DFT results

K2HfS3 [C2/c, no. 15] by DFT-r2SCAN -> formation energy -1.7 eV/atom